DFT results

Calculations on RuTaO4 (I41md) with r2SCAN (remark: the magnetic order is undecided) yield a magnetic moment of 0.17 Bohr magnetons per atom.
Calculations on the (211) surface of HgCd4Te5 (I-4) with r²SCAN+rVV10 yield a surface energy σ of 0.44 J m-2.
Calculations on the (102) surface of Ti2Ni3P3 (Pnma) (no spin) with r2SCAN yield a surface energy σ of 1.63 J m-2.
Calculations on 1T-TiS2 with vdW-DF3-opt2 yield a magnetic moment of 0.00 Bohr magnetons per atom.
With r2SCAN, we obtain for ordered Mg0.75Cd0.25S (Pmn2_1) a shear modulus G of 20 GPa and a modulus of elasticity in tension of 54 GPa.
With r2SCAN, we obtain for karrooite (MgTi2O5) (Cmcm) (temperature: 300) a κ_L along c at 300 K (r2SCAN-BTE) of 9.67 W/m-K.
With Boltzmann equation in r²SCAN, with Os's mass set to 101.1, we obtain for FeSi-type OsSi (temperature: 300, grain: 20, mass of: Os, mass: 101.1) a directionally averaged κ_L at 300 K from the r2SCAN phonon BTE with one element's mass altered of 18.87 W/m-K, a largest principal value of the r2SCAN BTE lattice thermal conductivity tensor at 300 K with the mass of one element artificially altered of 18.87 W/m-K, a lattice thermal conductivity along the least conductive direction at 300 K (BTE, r2SCAN, one element's atomic mass modified) of 18.87 W/m-K, a κ_L,max/κ_L,min at 300 K (r²SCAN, BTE, mass of one element modified) of 1.00, a mean phonon thermal conductivity of the isotopically pure crystal at 300 K from the Boltzmann transport equation in r2SCAN, with the mass of one element altered of 19.10 W/m-K and a mean relative phonon linewidth at 300 K (BTE, r2SCAN, one element's mass changed) of 0.54 %.
With r2SCAN, we obtain for the Sr2LaSbO6 (11-3) surface (P2_1/c) a surface energy σ of 1.07 J m-2.
Calculations on BaCu3O4 (Cmmm) with r²SCAN+U yield a calculated E_g of 1.31 eV.
With r2SCAN, we obtain for Sr2Ga3Sn (P6/mmm) a volume of 27.2 Å³ per atom.
Calculations on KCuSn2 (Cmcm) with r2SCAN yield a r2SCAN electron-phonon resistivity at 300 K in the lowest-resistivity direction of 22.69 uOhm cm.
Calculations on the LaB2O4Cl (001) surface (P-1) with r²SCAN+rVV10 yield an ionization energy of 8.27 eV.
With a constant relaxation time in r²SCAN with spin-orbit coupling, we obtain for Rb3Ag3P2 (R-3m) (temperature: 600, doping: 19) a thermoelectric power from the band structure alone for 10¹⁹ electrons/cm³ at 600 K of -336 μV/K and a p-type Seebeck coefficient S (10¹⁹ cm⁻³, 600 K, CRTA) of 538 μV/K.
With r²SCAN+rVV10, we obtain for the AgMg2AlTe4 (110) surface (I-4) a surface energy σ of 0.69 J m-2.
With r2SCAN, we obtain for the Mg2Ni3Zn (0001) surface (P6_3/mmc) (no spin) an E_vac − E_F of 3.61 eV.
Calculations on Ti4SiN3 (P6_3/mmc) with r2SCAN yield a formation energy of -1.63 eV atom⁻¹.
Calculations on AgRhTe4 (P2/m) with r2SCAN yield a volume of 27.1 Å³ per atom.
With r²SCAN+rVV10, we obtain for Rb2TcCl6 (Fm-3m) a magnetic moment of 0.00 Bohr magnetons per atom.
Calculations on K2Sn2O3 (I213) with HSE06 yield a calculated E_g of 1.75 eV.
With HSE06, we obtain for Mg3WO6 (R-3) a volume of 10.9 Å³ per atom.
Calculations on Ag8Se (I4/mmm) with r²SCAN+rVV10 yield a magnetic moment of 0.00 Bohr magnetons per atom.
Calculations on PbBiO2I (Cmcm) with r2SCAN yield a volume of 22.9 Å³ per atom.
Calculations on FeVO4 (Cmcm) (double counting: following, bands: pbesol, kelvin: 600, wavelength: 633) with PBEsol+DMFT at 600 K with no U on the anions, paramagnetic, at long wavelengths yield a long-wavelength refractive index from DMFT of 2.281.
With r2SCAN, we obtain for V12O29 (C2/m) (remark: the magnetic order is undecided) a magnetic moment of 0.05 Bohr magnetons per atom.